DFT results

Calculations on orthorhombic AlCuMg [Imma] (at 5 GPa) with HSE06 yield a minimum optical phonon frequency ω$_{min}$ at the Γ point (imaginary modes negative) of 108.1 cm⁻¹.
Calculations on rhombohedral Zr$_{3}$SeS$_{5}$ [R3] (+1% biaxial strain in the (0001) plane, other dimensions held) with r²SCAN+D3(BJ) yield an energy relative to the unstrained structure of 2.349 meV/atom and a direction-averaged in-plane stress σ$_{ip}$ (positive for tension) of 1.585 GPa.
With HSE06, we obtain for trigonal Hg$_{2}$PdY$_{3}$ [P-3m1] an incompressibility of 77 GPa.
With r2SCAN, we obtain for Cd4S3Se [I4/mmm] (remark: without LO-TO splitting) a highest-frequency Γ mode without LO–TO splitting of 250 cm⁻¹.